- SnIrO4 in I4_1md, neutral Sn-on-Ir antisite defect, 24-atom simulation cell: GGA-PBEsol average nearest-neighbor outward relaxation at the defect site 0.047 Å, maximum host-atom displacement 0.064 Å
- In2GaAlS6 in R3, neutral In vacancy (site 2 of 2), 30-atom cell: GGA-PBEsol average nearest-neighbor outward relaxation at the defect site -0.046 Å, maximum host-atom displacement 0.254 Å
- TiCuAl4 in Cmmm, neutral Al-on-Cu antisite defect, 24-atom simulation cell: r²SCAN average nearest-neighbor outward relaxation at the defect site 0.040 Å, maximum host-atom displacement 0.077 Å
- W3MoB8 in P3m1, neutral vacancy on the W sublattice (site 2 of 3), 48-atom simulation cell: GGA-PBE average nearest-neighbor outward relaxation at the defect site -0.048 Å, maximum host-atom displacement 0.097 Å
- Ni4AuCuSn2 in R-3m, neutral Ni vacancy (next to 1 Au, 3 Cu, 6 Ni and 4 Sn), 32-atom cell: r²SCAN average nearest-neighbor outward relaxation at the defect site -0.020 Å, maximum host-atom displacement 0.268 Å
- TiTaSi2 in P-6m2, neutral vacancy on the Si sublattice, 36-atom simulation cell: r²SCAN average nearest-neighbor outward relaxation at the defect site -0.120 Å, maximum host-atom displacement 1.444 Å
- NiMoP2 in P6_3/mmc, neutral Mo-on-P antisite defect, 32-atom simulation cell: GGA-PBEsol average nearest-neighbor outward relaxation at the defect site 0.163 Å, maximum host-atom displacement 0.261 Å
- Ge2SiN4 in P2_1/m, neutral Si-on-Ge antisite defect (site 1 of 2), 28-atom simulation cell: r²SCAN average nearest-neighbor outward relaxation at the defect site -0.078 Å, maximum host-atom displacement 0.084 Å
- Al4HfZrC5 in R3m, neutral Hf-on-Al antisite (site 2 of 4), 33-atom cell: GGA-PBE average nearest-neighbor outward relaxation at the defect site 0.092 Å, maximum host-atom displacement 0.142 Å
- Sb4Se3Te3 in P1, neutral vacancy on the Sb sublattice (site 3 of 4), 30-atom simulation cell: PBE+D3(BJ) average nearest-neighbor outward relaxation at the defect site -0.026 Å, maximum host-atom displacement 0.229 Å
- Si3GeO8 in C2, neutral vacancy on the Si sublattice (site 1 of 2), 24-atom simulation cell: r²SCAN average nearest-neighbor outward relaxation at the defect site -0.241 Å
- SiO2 (silica) in Ima2, neutral vacancy on the Si sublattice, 48-atom simulation cell: GGA-PBEsol average nearest-neighbor outward relaxation at the defect site -0.100 Å, maximum host-atom displacement 0.910 Å
- MgSn2GeO4 in Pm, neutral Ge-on-Sn antisite defect (site 2 of 2), 32-atom simulation cell: rVV10 average nearest-neighbor outward relaxation at the defect site -0.046 Å, maximum host-atom displacement 0.132 Å
- Ta2AgCu3 in P3m1, neutral Cu-on-Ag antisite defect, 24-atom simulation cell: r²SCAN average nearest-neighbor outward relaxation at the defect site -0.035 Å, maximum host-atom displacement 0.102 Å
- Cr3Si-type Nb3Si, neutral vacancy on the Nb sublattice, 32-atom simulation cell: GGA-PBE average nearest-neighbor outward relaxation at the defect site 0.004 Å, maximum host-atom displacement 0.232 Å
- InGa2Al3As2P4 in P1, neutral vacancy on the Al sublattice (site 3 of 3), 36-atom simulation cell: GGA-PBEsol average nearest-neighbor outward relaxation at the defect site -0.210 Å, maximum host-atom displacement 0.583 Å
- Sn2SiGeO8 in Immm, neutral vacancy on the Sn sublattice, 24-atom simulation cell: GGA-PBE average nearest-neighbor outward relaxation at the defect site 0.092 Å, maximum host-atom displacement 0.147 Å
- SiGe5N8 in Pm, neutral vacancy on the Ge sublattice (site 1 of 5), 28-atom simulation cell: GGA-PBE average nearest-neighbor outward relaxation at the defect site 0.030 Å, maximum host-atom displacement 0.220 Å
- Cd3Be3S5Se in P3m1, neutral vacancy on the Cd sublattice (site 2 of 3), 36-atom simulation cell: r²SCAN average nearest-neighbor outward relaxation at the defect site -0.187 Å, maximum host-atom displacement 0.263 Å
- O3-type sodium chromium disulfide in R-3m, neutral vacancy on the S sublattice, 28-atom simulation cell: r²SCAN average nearest-neighbor outward relaxation at the defect site 0.034 Å, maximum host-atom displacement 0.042 Å
- NaLuS2 (sodium lutetium sulfide) in R-3m, neutral vacancy on the S sublattice, 28-atom simulation cell: GGA-PBE average nearest-neighbor outward relaxation at the defect site -0.043 Å, maximum host-atom displacement 0.077 Å
- SnSi4C3Ge2 in Cm, neutral vacancy on the Si sublattice (site 3 of 4), 30-atom simulation cell: DFT-LDA average nearest-neighbor outward relaxation at the defect site 0.383 Å, maximum host-atom displacement 0.509 Å
- Al5P2As3 in Imm2, neutral Al-on-As antisite defect (site 2 of 2), 30-atom simulation cell: GGA-PBEsol average nearest-neighbor outward relaxation at the defect site 0.095 Å, maximum host-atom displacement 0.161 Å
- NaVO2 in C2/m, neutral vacancy on the O sublattice, in-plane biaxial strain of +1.5%, (001) orientation (parent hexagonal {0001}), 36-atom simulation cell: GGA-PBEsol (remark: not the ground state) average nearest-neighbor outward relaxation at the defect site -0.060 Å, maximum host-atom displacement 0.067 Å